1. Sr2RhAg3Sn4 (space group P-4m2, tetragonal): DFT (r2SCAN) reflectance at a wavelength of 450 nm 41 %, reflectance at a wavelength of 550 nm 54 %, reflectance at a wavelength of 633 nm 65 %, reflectance at a wavelength of 650 nm 67 %
2. HoTmO2(OH)2 (space group Pm, monoclinic): hybrid DFT (HSE06) (remark: 4f levels left out) theoretical VBM–CBM gap 5.73 eV